Calculated properties

At the r²SCAN level, Zn substituting for Si in CaCo2SiGe (space group I4mm) (1 in 5) shows a lattice parameter a of 3.920 angstrom, a unit-cell parameter c of 10.09 angstrom, a mean dopant–neighbour distance over the 4 closest atoms of 2.379 angstrom and a relative variation of the volume per atom of 1.121 %.
According to GGA-PBEsol, a Sr substitutional on Eu (SrEu) (10-fold site) in intermetallic Eu3Pt2 (space group R-3, rhombohedral) (1 in 18) has a substitutional energy of 0.51 eV.
At the GGA-PBEsol level, Al substituting for Sb in Ni2SnSb (space group Pmmn) (1 in 8) shows a substitutional energy of -0.05 eV.
At the PET-OMat-S (machine-learned potential) level, a Pb substitutional on Bi (PbBi) in intermetallic LaNiBi (space group P63/mmc, hexagonal) (1 in 12) shows a substitutional energy of 0.63 eV.